First-principles data

Re3Ir [I4/mmm], (100) surface, 7.7 Å film; DFT (PBE); work function 5.0 eV
Al2Ru [I4/mmm]; r²SCAN+rVV10; theoretical highest occupied to lowest unoccupied eigenvalue gap 0.000 eV
CaFCl [P6_3/mmc]; DFT (PBE); cell parameter a 3.926 Å; c-axis lattice parameter 8.414 Å
hcp Hf [P63/mmc], (10-10) surface, 10.9 Å film; DFT (PBE); density of states within about 0.2 eV of the Fermi energy 1.260 states/eV per atom
rutile-type ruthenium dioxide, neutral Vac_O, 24-atom simulation cell, O-rich chemical potentials; MACE-MPA-0 (machine-learned potential); energy of formation 3.4 eV
CaCdSn2O6 [R3]; DFT (PBEsol); electron effective mass m* 0.25 m_e
TiP-type hafnium phosphide; r2SCAN meta-GGA; density of states within about 0.4 eV of the Fermi energy 0.274 states/eV per atom
strontium sulfite(010) surface [P2_1/m], d_slab = 10.5 Å; r2SCAN meta-GGA; electron affinity 1.5 eV
beta-tin; DFT-LDA; density of states within about 0.2 eV of the Fermi energy 0.445 states/eV per atom; Fermi velocity averaged over the Fermi surface 13.27 10⁵ m/s
ordered Si0.5Ge0.5 [P3m1], neutral Vac_Ge (site 1 of 3), +1.5% biaxial strain in the (0001) plane (cubic {111}), 24-atom supercell; DFT-LDA; net spin magnetization integrated over the cell 0.009 Bohr magnetons; largest local magnetic moment (spin contribution) 0.002 Bohr magnetons
sodium hydroxide [Pbcm], neutral Li_i, 24-atom host supercell; optB88-vdW; theoretical maximum gap around the Fermi energy 3.335 eV; theoretical highest occupied to lowest unoccupied eigenvalue gap 0.000 eV
GeSiO4 [P21], (100) surface, 4.3 Å film; HSE06@PBE; theoretical minimum direct band gap 6.348 eV
MoTiN(11-20) surface [P3m1], d_slab = 7.5 Å; PET-OMat-S (machine-learned potential); surface energy 2.6 J m⁻²
rutile hafnium oxide, neutral Vac_Hf, 24-atom host supercell; DFT (PBEsol); net spin magnetization integrated over the cell 3.926 Bohr magnetons; largest local magnetic moment (spin contribution) 0.590 Bohr magnetons
Nb2CSn MAX phase, O_C, dopant: O, 25%; r2SCAN meta-GGA; density of states within about 0.4 eV of the Fermi energy 0.476 states/eV per atom
Al3NP2 [P3m1]; PBE+D3(BJ) (remark: doubtful: the gap is so narrow that the bands may be crossed or inverted); theoretical minimum direct band gap 0.073 eV